DFT results

PBEsol gives the band of the B-Cl stretch of Cl bonded to B (mixed with the Si-B stretch of B bonded to two Cl and Si; one mode per cell) at the reacting site after the step BCl3(g) → BCl2* + Cl* (at the two atoms of one dimer (bare Si and bare Si)) on H/Si(001)-(2×1) (fully covered apart from the reacting sites) (computational cell 2.4 nm² in area) (remark: the product may have lower forms) a harmonic wavenumber of 847 1/cm.
rev-vdW-DF2 gives the band of the rock of CH3 bonded to O (4 modes per cell) at the reacting site after the step O-H* + SiPh(OMe)3 → O-SiPh(OMe)2* + MeOH on amorphous SiO2 with 4.1 OH per nm² (1.5 nm² cell) (remark: such values missed their lab check in r2SCAN+rVV10; one small patch, and a learned potential made the glass; the product may have lower forms) an intensity-weighted band center in the harmonic approximation of 1165 1/cm.
PBEsol at r2SCAN's lattice predicts that the complex formed by titanium incorporated on the silicon sublattice and magnesium incorporated on the silicon sublattice in beta-trisilicon tetranitride (charge -2, C1 symmetry, local vibrational mode: the 2nd highest of 4, mostly of atoms other than the defect's Mg) (remark: may lie within the host's longitudinal optical band) has a harmonic wavenumber of 1173 1/cm.
PBEsol gives the band of the bend of OH bonded to two Hf (mixed with the Hf-O stretch of OH bonded to two Hf; the 3rd highest in wavenumber of 3 such; one mode per cell) at the reacting site before the step O-HfCl3* + H2O → O-HfCl2(OH)* + HCl (earlier: HfCl4 binds at O-H and loses Cl as HCl) on hydroxylated monoclinic HfO<sub>2</sub>(-111) slab carrying 2.3 bridging and 2.3 terminal OH groups per square nanometer (computational cell 1.3 nm² in area) (remark: such values missed their lab check in r2SCAN+rVV10) a harmonic wavenumber of 469 1/cm.